Calculated properties

Compound; Space group; Functional; Result
Ni-Pt compound Ni5Pt; P4/mmm, #123; r2SCAN meta-GGA; "3d-projected local density of states at the Fermi level per eV per nickel atom 1.33; 5d-projected local density of states at the Fermi level per eV per platinum atom 0.63"
Tl2SnS2 (thallium tin sulfide); P2_1/c, #14; r²SCAN+rVV10; "nearest-neighbour Sn–S distance 2.57 Å; nearest-neighbour Tl–S distance 2.89 Å"
Rb2CeUS4; P2/m; r²SCAN+rVV10; "E above hull 0.0 meV atom⁻¹; cohesive energy 4.98 eV per atom; mass density 4.83 g cm⁻³; DFT+SOC formation energy -1.930 eV per atom"
Sr2Cu4AuAs3; P-4m2; r2SCAN meta-GGA; "per-atom electron population of the occupied As(4p) states 4.4; occupied As 4p band center relative to the Fermi level -3.34 eV"
ordered YSe0.5S0.5; R3m, #160; r2SCAN meta-GGA; "per-atom electron population of the occupied Y(4d) states 2.2; per-atom electron population of the occupied Se(4p) states 4.7; occupied Se 4p band center relative to the Fermi level -4.64 eV; per-atom electron population of the occupied S(3p) states 4.5; occupied S 3p band center relative to the Fermi level -5.72 eV"
Na2Ni3P2O10H2; C2/m, #12; r²SCAN+U; "per-atom electron population of the occupied Ni(3d) states 8.2; nickel 3d band centre (filled states only, valence band top at zero) -2.54 eV; per-atom electron population of the occupied H(1s) states 0.3; hydrogen 1s band centre (filled states only, valence band top at zero) -7.12 eV; per-atom electron population of the occupied P(3p) states 1.1; phosphorus 3p band centre (filled states only, valence band top at zero) -5.63 eV"
Mo-Ni-Pd compound MoNi4Pd; F-43m, #216; r2SCAN meta-GGA; "mean net atomic charge of Mo from Bader analysis 0.95 e; mean net atomic charge of Ni from Bader analysis -0.14 e; mean net atomic charge of Pd from Bader analysis -0.38 e"
SrAu3Sc4O12 (strontium gold scandium oxide); Im-3, #204; r2SCAN meta-GGA; "wavelength of the reflectance dip 750 nm; reflectance at the dip 13 %"
Zr-Co-Ni compound Zr6CoNi; Amm2, #38; r2SCAN meta-GGA; "width of the photon-energy range with hyperbolic dispersion 0.00 eV; avg. Im ε_inter for λ from 800 to 2500 nm 53"
Ba3CaOs2O9 (barium calcium osmium oxide); P-3m1, #164; r²SCAN shifted to the HSE06 gap; "theoretical absorption threshold measured from the band-gap energy 0.33 eV; E_onset (direct absorption, α = 10/μm) 2.84 eV; coefficient of direct absorption for 589 nm light 0.00 per μm; limiting efficiency of a 0.5-micrometre-thick solar cell based on the direct absorption spectrum 7.4 %"
Y-Pd-Ag compound Y3Pd8Ag; R3m, #160; r2SCAN meta-GGA; resistivity–mean free path product along the worst axis 20.6 ×10⁻¹⁶ Ω m²
Rb2GaWF6 (rubidium gallium tungsten fluoride); Fm-3m, #225; r²SCAN+U; net magnetization 0.00 μB/atom
V2CoBaNa2O8; P-3, #147; r²SCAN+U; mean Co spin magnetic moment including the spin polarization it induces 3 μ_B
Sc2FeAl4Si2; I4/mmm; r2SCAN meta-GGA; "mean Sc Bader volume 11.8 Å³; mean Fe Bader volume 31.3 Å³; mean Al Bader volume 8.4 Å³; mean Si Bader volume 30.3 Å³"
K2Na3P3O10; C2/c; r2SCAN meta-GGA; "mean net atomic charge of K from Bader analysis 0.87 e; mean net atomic charge of Na from Bader analysis 0.90 e; mean net atomic charge of P from Bader analysis 3.84 e; mean net atomic charge of O from Bader analysis -1.60 e"
NaSr2YF8 (sodium strontium yttrium fluoride); I-4m2, #119; r2SCAN meta-GGA; "mean Na Bader volume 8.6 Å³; mean Sr Bader volume 16.0 Å³; mean Y Bader volume 12.1 Å³; mean F Bader volume 15.3 Å³"